Computed values

Compound  Space group  System  Method  Result
AuIr<sub>2</sub>La<sub>2</sub>  Immm, No. 71  -  SCAN  average DOS within approximately ±0.2 eV of the Fermi level 0.645 states/eV per atom
HfSe  P6<sub>3</sub>/mmc, No. 194  -  DFT (PBEsol)  average DOS within approximately ±0.2 eV of the Fermi level 0.281 states/eV per atom; average band velocity magnitude at E<sub>F</sub> 5.301 10⁵ m/s
B2 AlRh  Pm-3m, No. 221  +2% uniaxial strain along [110], other dimensions held  hybrid DFT (HSE06)  average DOS within approximately ±0.2 eV of the Fermi level 0.181 states/eV per atom; average band velocity magnitude at E<sub>F</sub> 7.743 10⁵ m/s; ΔE vs. the undeformed cell 5.852 meV atom⁻¹; axial stress under uniaxial loading (tensile positive) 7.091 GPa
C<sub>4</sub>HfNb<sub>2</sub>V  P4/mmm, No. 123  -  DFT (r2SCAN)  average DOS within approximately ±0.2 eV of the Fermi level 0.418 states/eV per atom